Simulation summary

With r2SCAN + spin-orbit coupling, we obtain for Pr<sub>2</sub>Ti<sub>2</sub>O<sub>5</sub>S<sub>2</sub> (I4/mmm) (remark: The undoped crystal's own electrons and holes change the coefficient by 10 μV/K or more up to 10¹⁸ per cm³ at 900 K, and the second set's often at heavier doping and lower temperature too. Those values hang on the gap, and on giving electrons and holes the same relaxation time. r2SCAN usually makes a gap too narrow. In the DFT code and without spin-orbit coupling, HSE06 gives these bands a gap of 2.05 eV) a undoped conductivity over relaxation time (a, 600 K) of 0.00018 ×10¹⁸ per Ω m s, a undoped conductivity over relaxation time (a, 900 K) of 0.012 ×10¹⁸ per Ω m s, a undoped conductivity over relaxation time (c, 600 K) of 9.9e-07 ×10¹⁸ per Ω m s and a undoped conductivity over relaxation time (c, 900 K) of 0.00016 ×10¹⁸ per Ω m s.

Calculations on AgCuHgSnTe4 (I-4) with r2SCAN + spin-orbit coupling (remark: The undoped crystal's own electrons and holes change the coefficient by 10 μV/K or more up to 10²⁰ per cm³ at 300 K, up to 10²⁰ at 600 K and up to 10²⁰ at 900 K, and the second set's often at heavier doping and lower temperature too. Those values, of which some even have their sign reversed, hang on the overlap, and on giving electrons and holes the same relaxation time. r2SCAN can close a real gap. HSE06 gives these bands a gap of 0.11 eV) yield a undoped conductivity over relaxation time (a, 300 K) of 7.5 ×10¹⁸ per Ω m s, a undoped conductivity over relaxation time (a, 600 K) of 9.7 ×10¹⁸ per Ω m s, a undoped conductivity over relaxation time (a, 900 K) of 13 ×10¹⁸ per Ω m s, a undoped conductivity over relaxation time (c, 300 K) of 6.7 ×10¹⁸ per Ω m s, a undoped conductivity over relaxation time (c, 600 K) of 8.6 ×10¹⁸ per Ω m s and a undoped conductivity over relaxation time (c, 900 K) of 11 ×10¹⁸ per Ω m s.

With HSE06 + spin-orbit coupling, we obtain for In<sub>4</sub>AsP<sub>3</sub> (Amm2) a undoped conductivity over relaxation time (a, 600 K) of 0.00012 ×10¹⁸ per Ω m s, a undoped conductivity over relaxation time (a, 900 K) of 0.0068 ×10¹⁸ per Ω m s, a undoped conductivity over relaxation time (b, 600 K) of 0.00011 ×10¹⁸ per Ω m s, a undoped conductivity over relaxation time (b, 900 K) of 0.0065 ×10¹⁸ per Ω m s, a undoped conductivity over relaxation time (c, 600 K) of 0.00011 ×10¹⁸ per Ω m s and a undoped conductivity over relaxation time (c, 900 K) of 0.0066 ×10¹⁸ per Ω m s.

With r2SCAN + spin-orbit coupling, we obtain for scandium rhodium silicide (ScRhSi<sub>2</sub>) (Pnma) (remark: The undoped crystal's own electrons and holes change the coefficient by 10 μV/K or more up to 10²¹ per cm³ at 300 K, up to 10²¹ at 600 K and up to 10²¹ at 900 K, and the second set's often at heavier doping and lower temperature too. Those values hang on the overlap, and on giving electrons and holes the same relaxation time. HSE06 gives these bands no gap) a undoped conductivity over relaxation time (c, 300 K) of 30 ×10¹⁸ per Ω m s, a undoped conductivity over relaxation time (c, 600 K) of 30 ×10¹⁸ per Ω m s and a undoped conductivity over relaxation time (c, 900 K) of 30 ×10¹⁸ per Ω m s.

Calculations on niobium nickel telluride (NbNiTe<sub>5</sub>) (Cmcm) with HSE06 + spin-orbit coupling yield a undoped conductivity over relaxation time (c, 300 K) of 140 ×10¹⁸ per Ω m s, a undoped conductivity over relaxation time (c, 600 K) of 130 ×10¹⁸ per Ω m s and a undoped conductivity over relaxation time (c, 900 K) of 130 ×10¹⁸ per Ω m s.

With HSE06 + spin-orbit coupling, we obtain for AgBiSeS (P63mc) a undoped conductivity over relaxation time (600 K) of 0.0036 ×10¹⁸ per Ω m s and a undoped conductivity over relaxation time (900 K) of 0.096 ×10¹⁸ per Ω m s.

With HSE06 + spin-orbit coupling, we obtain for Au<sub>2</sub>SeS (Cm) a undoped conductivity over relaxation time (best conducting, 300 K) of 9.4e-05 ×10¹⁸ per Ω m s, a undoped conductivity over relaxation time (best conducting, 600 K) of 0.056 ×10¹⁸ per Ω m s, a undoped conductivity over relaxation time (best conducting, 900 K) of 0.61 ×10¹⁸ per Ω m s, a undoped conductivity over relaxation time (second, 300 K) of 7.1e-05 ×10¹⁸ per Ω m s, a undoped conductivity over relaxation time (second, 600 K) of 0.046 ×10¹⁸ per Ω m s and a undoped conductivity over relaxation time (second, 900 K) of 0.52 ×10¹⁸ per Ω m s.

Calculations on Nb<sub>4</sub>AlC<sub>3</sub> MAX phase with r2SCAN + spin-orbit coupling (remark: The undoped crystal's own electrons and holes change the coefficient by 10 μV/K or more up to 10²¹ per cm³ at 300 K, up to 10²¹ at 600 K and up to 10²¹ at 900 K, and the second set's often at heavier doping and lower temperature too. Those values, of which some even have their sign reversed, hang on the overlap, and on giving electrons and holes the same relaxation time. r2SCAN can close a real gap. HSE06 gives these bands no gap) yield a undoped conductivity over relaxation time (300 K) of 190 ×10¹⁸ per Ω m s, a undoped conductivity over relaxation time (600 K) of 190 ×10¹⁸ per Ω m s and a undoped conductivity over relaxation time (900 K) of 190 ×10¹⁸ per Ω m s.

With r2SCAN + spin-orbit coupling, we obtain for C12H10Br4Hg2N4 (P-1) (remark: The holes are so heavy that they may hop rather than move in bands, which the calculation assumes) a undoped conductivity over relaxation time (best conducting, 900 K) of 6.4e-05 ×10¹⁸ per Ω m s, a undoped conductivity over relaxation time (second, 900 K) of 4.8e-05 ×10¹⁸ per Ω m s and a undoped conductivity over relaxation time (third, 900 K) of 3.6e-05 ×10¹⁸ per Ω m s.

Calculations on Ag<sub>2</sub>CdGeTe<sub>3</sub>Se (Cm) with r2SCAN + spin-orbit coupling (remark: The undoped crystal's own electrons and holes change the coefficient by 10 μV/K or more up to 10¹⁸ per cm³ at 300 K, up to 10¹⁹ at 600 K and up to 10²⁰ at 900 K, and the second set's often at heavier doping and lower temperature too. Those values, of which some even have their sign reversed, hang on the gap, and on giving electrons and holes the same relaxation time. r2SCAN usually makes a gap too narrow. HSE06 gives these bands a gap of 0.50 eV) yield a undoped conductivity over relaxation time (third, 300 K) of 0.036 ×10¹⁸ per Ω m s, a undoped conductivity over relaxation time (third, 600 K) of 0.43 ×10¹⁸ per Ω m s and a undoped conductivity over relaxation time (third, 900 K) of 1.4 ×10¹⁸ per Ω m s.

Calculations on cesium platinum selenide (Cs<sub>2</sub>Pt<sub>3</sub>Se<sub>4</sub>) (Fmmm) with r2SCAN + spin-orbit coupling yield a undoped conductivity over relaxation time (900 K) of 0.0013 ×10¹⁸ per Ω m s.

With r2SCAN + spin-orbit coupling, we obtain for Ag<sub>2</sub>CuAsS<sub>4</sub> (I-4) (remark: The undoped crystal's own electrons and holes change the coefficient by 10 μV/K or more up to 10¹⁸ per cm³ at 600 K and up to 10¹⁹ at 900 K, and the second set's often at heavier doping and lower temperature too. Those values, of which some even have their sign reversed, hang on the gap, and on giving electrons and holes the same relaxation time. r2SCAN usually makes a gap too narrow. HSE06 gives these bands a gap of 1.34 eV) a undoped conductivity over relaxation time (300 K) of 3.9e-05 ×10¹⁸ per Ω m s, a undoped conductivity over relaxation time (600 K) of 0.028 ×10¹⁸ per Ω m s and a undoped conductivity over relaxation time (900 K) of 0.29 ×10¹⁸ per Ω m s.

With HSE06 + spin-orbit coupling, we obtain for Ag2CuPTe4 (I-4) a undoped conductivity over relaxation time (a, 300 K) of 0.00096 ×10¹⁸ per Ω m s, a undoped conductivity over relaxation time (a, 600 K) of 0.11 ×10¹⁸ per Ω m s, a undoped conductivity over relaxation time (a, 900 K) of 0.71 ×10¹⁸ per Ω m s, a undoped conductivity over relaxation time (c, 300 K) of 0.0013 ×10¹⁸ per Ω m s, a undoped conductivity over relaxation time (c, 600 K) of 0.10 ×10¹⁸ per Ω m s and a undoped conductivity over relaxation time (c, 900 K) of 0.57 ×10¹⁸ per Ω m s.

Calculations on Hf<sub>2</sub>Se<sub>3</sub>S (P-3m1) with r2SCAN + spin-orbit coupling (remark: The undoped crystal's own electrons and holes change the coefficient by 10 μV/K or more up to 10¹⁹ per cm³ at 900 K, and the second set's often at heavier doping and lower temperature too. Those values hang on the gap, and on giving electrons and holes the same relaxation time. r2SCAN usually makes a gap too narrow. HSE06 gives these bands a gap of 1.05 eV) yield a undoped conductivity over relaxation time (600 K) of 0.0079 ×10¹⁸ per Ω m s and a undoped conductivity over relaxation time (900 K) of 0.16 ×10¹⁸ per Ω m s.

With r2SCAN + spin-orbit coupling, we obtain for tantalum rhodium silicide (TaRhSi) (Pnma) (remark: The undoped crystal's own electrons and holes change the coefficient by 10 μV/K or more up to 10²¹ per cm³ at 300 K, up to 10²¹ at 600 K and up to 10²¹ at 900 K, and the second set's often at heavier doping and lower temperature too. Those values hang on the overlap, and on giving electrons and holes the same relaxation time. HSE06 gives these bands no gap) a undoped conductivity over relaxation time (a, 300 K) of 46 ×10¹⁸ per Ω m s, a undoped conductivity over relaxation time (a, 600 K) of 48 ×10¹⁸ per Ω m s, a undoped conductivity over relaxation time (a, 900 K) of 51 ×10¹⁸ per Ω m s, a undoped conductivity over relaxation time (b, 300 K) of 68 ×10¹⁸ per Ω m s, a undoped conductivity over relaxation time (b, 600 K) of 73 ×10¹⁸ per Ω m s and a undoped conductivity over relaxation time (b, 900 K) of 79 ×10¹⁸ per Ω m s.

With HSE06 + spin-orbit coupling, we obtain for CdIn2GeAs4 (I-42m) a undoped conductivity over relaxation time (300 K) of 0.00015 ×10¹⁸ per Ω m s, a undoped conductivity over relaxation time (600 K) of 0.034 ×10¹⁸ per Ω m s and a undoped conductivity over relaxation time (900 K) of 0.26 ×10¹⁸ per Ω m s.